First-principles data

(11-20)-oriented InBSb2 surface [P3m1, No. 156], 4.0 Å film / PBEsol / mean nearest-neighbour distance: 2.349 Å / slab thickness between the outermost nuclei: 3.069 Å / minimum distance between any two atoms: 2.199 Å